Simulation summary

Task: estimate the HSE06 result for a Br dopant on an O site (Br_O) in ordered Hf0.5Zr0.5O2 [P-1] (ordered alloy, Wyckoff 2i, site environment 1 Hf + 2 Zr + 1 O, d_avg = 2.20 Å, all Δμ = 0 vs. the pure elements) (remark: not checked against measurements).
Answer: formation energy at the VBM for charge state +3 0.64 eV

Q: What does r2SCAN+rVV10 with HSE06 band edges give for a Ba dopant on a Ge site (Ba_Ge) in cristobalite-like germanium diselenide [I-42d] (at the chemical-potential limit giving the lowest formation energy, Δμ(Ba) = -5.19 eV, Δμ(Ge) = -0.9 eV (elemental references)) (remark: not converged with the cell's size; an unsure finite-size correction; not checked against measurements)?
A: The formation energy at the VBM for charge state +4 is 2.06 eV and the formation energy at the VBM for charge state +3 is 1.93 eV.

Task: estimate the r2SCAN with HSE06 band edges result for a Pt interstitial (Pt_i) in luzonite Ga0.75Al0.25As [P-43m] (ordered alloy, under the most favorable growth conditions for the defect, Δμ_Pt = -1.24 eV relative to the elemental phase) (remark: a lower state may be missing; not checked against measurements).
Answer: formation energy at the VBM for charge state +2 2.79 eV, formation energy at the VBM for charge state +1 2.68 eV, formation energy at the VBM for charge state 0 2.93 eV, formation energy at the VBM for charge state -1 4.98 eV, formation energy at the VBM for charge state -2 6.91 eV and E_form (EF at midgap) 2.93 eV

Q: What does r2SCAN+rVV10 with HSE06 band edges + a hydrogenic model with r2SCAN's band mass give for an Ag interstitial (Ag_i) in ordered InAs0.25P0.75 [P-43m] (ordered alloy, under the most favorable growth conditions for the defect, Δμ_Ag = 0 eV relative to the elemental phase) (remark: a lower state may be missing; not checked against measurements)?
A: The formation energy at the VBM for charge state 0 is 1.74 eV.

Task: estimate the r2SCAN+rVV10 with HSE06 band edges result for a Sn dopant on a Ga site (Sn_Ga) in ordered Ga0.5Al0.5Sb [P-4m2] (ordered phase of the alloy, optimal growth conditions for incorporation, chemical potentials of -0.01 eV (Sn) and -0.41 eV (Ga) relative to their elemental references) (remark: not checked against measurements).
Answer: formation energy at the VBM for charge state +1 -0.28 eV, formation energy at the VBM for charge state -1 2.33 eV and E_form (EF at midgap) 0.27 eV

Task: estimate the HSE06 result for a Sn dopant on a S site (Sn_S) in ordered GeSe0.75S0.25 [P-1] (ordered structure, atoms exchanged with the bulk elements) (remark: a lower state may be missing; not checked against measurements).
Answer: formation energy at the VBM for charge state -1 3.14 eV and formation energy at the VBM for charge state -2 3.99 eV

Task: estimate the r2SCAN with HSE06 band edges result for a Be dopant on a W site (Be_W) in WO3 (tungsten trioxide) [P2_1/c] (at the chemical-potential limit giving the lowest formation energy, Δμ(Be) = -4.85 eV, Δμ(W) = -5.96 eV (elemental references)) (remark: not checked against measurements).
Answer: formation energy at the VBM for charge state +2 3.02 eV, formation energy at the VBM for charge state +1 3.43 eV, formation energy at the VBM for charge state -1 7.12 eV, formation energy at the VBM for charge state -2 9.96 eV, formation energy at the VBM for charge state -3 11.66 eV and formation energy at the VBM for charge state -4 12.65 eV

Q: What does r2SCAN with HSE06 band edges give for a Br dopant on an O site (Br_O) in ordered Mg0.5Zn0.5O [Pmc2_1] (ordered alloy, 2a site coordinated by 2 Mg and 2 Zn at an average distance of 1.98 Å, under the growth conditions most favorable for this defect, Δμ_Br = -1.57 eV and Δμ_O = -3.28 eV relative to the elemental phases) (remark: the host itself is unstable; the chemical potentials are unsure; not converged with the cell's size; not checked against measurements)?
A: The formation energy at the VBM for charge state +1 is -1.45 eV and the E_form (EF at midgap) is 0.48 eV.